Computed values

- AsB<sub>6</sub> (R-3m, rhombohedral), (02-21) surface: r2SCAN+rVV10 (remark: may be polar) surface energy 2.96 J/m²
- Al<sub>4</sub>RuSi<sub>2</sub>Tb<sub>2</sub> (I4/mmm, tetragonal), (001) surface: r²SCAN surface energy 0.95 J/m²
- Sr5Au2O8 (I4/mmm), (112) surface: r²SCAN surface energy 0.95 J/m²
- orthorhombic NiMg5Nd (Cmcm), (010) slab, spin-restricted: GGA-PBEsol surface energy 0.97 J/m²
- spinel ZnFe2O4 (Fd-3m), (100) surface: r²SCAN surface energy 1.17 J/m²
- Ga<sub>4</sub>GeSb<sub>2</sub>Te (I-42m, tetragonal), (101) surface: r2SCAN+rVV10 surface energy 0.77 J/m²
- Al<sub>6</sub>Ca<sub>4</sub>O<sub>13</sub> (I-43m, cubic), (111) surface: r2SCAN+rVV10 (remark: may be polar) surface energy 1.64 J/m²
- NiSr<sub>3</sub>Zn<sub>2</sub> (Pnma, orthorhombic), (201) surface: r2SCAN+rVV10 surface energy 0.62 J/m²
- Al<sub>5</sub>La<sub>9</sub>Se<sub>21</sub> (R3, rhombohedral), (01-12) surface: r²SCAN surface energy 0.58 J/m²
- AlFO<sub>4</sub>Sr<sub>3</sub> (I4/mcm, tetragonal), (100) surface: r²SCAN surface energy 1.14 J/m²
- ScCo3Zn9 (C2/m), (11-1) surface: r²SCAN surface energy 1.44 J/m²
- Al<sub>3</sub>BaIr (Imma, orthorhombic), (100) surface: r2SCAN+rVV10 surface energy 1.26 J/m²
- Mo<sub>2</sub>Nb<sub>3</sub>Ta<sub>2</sub> (R-3m, rhombohedral), (21-37) surface: r²SCAN surface energy 2.91 J/m²
- Fe8Ni (C2/m), (62-1) surface: r²SCAN surface energy 2.58 J/m²
- FePd<sub>5</sub> (Cmmm, orthorhombic), (131) surface: r²SCAN surface energy 1.58 J/m²
- BiO<sub>4</sub>Zr (P-1, triclinic), (1-20) surface: r²SCAN surface energy 0.89 J/m²
- FeIrZr (Imma, orthorhombic), (211) surface: r²SCAN surface energy 2.31 J/m²
- ErSiH (Cmcm), (131) surface: r²SCAN surface energy 1.16 J/m²
- BiMg<sub>2</sub>O<sub>6</sub>V (Cmcm, orthorhombic), (110) surface: r²SCAN surface energy 0.92 J/m²
- La6Ir3Pd (Amm2), (122) surface: r²SCAN surface energy 0.78 J/m²
- BiCa<sub>2</sub>F<sub>2</sub> (I4/mmm, tetragonal), (103) surface: r²SCAN surface energy 0.57 J/m²
- Ag<sub>5</sub>F<sub>8</sub>La (I-4m2, tetragonal), (100) surface: r²SCAN surface energy 0.39 J/m²
- K<sub>4</sub>Na<sub>2</sub>O<sub>15</sub>Si<sub>6</sub> (C2/c, monoclinic), (100) surface: r²SCAN surface energy 0.73 J/m²
- monoclinic CrO<sub>4</sub>Sr, (021) surface, no spin: r²SCAN surface energy 0.43 J/m²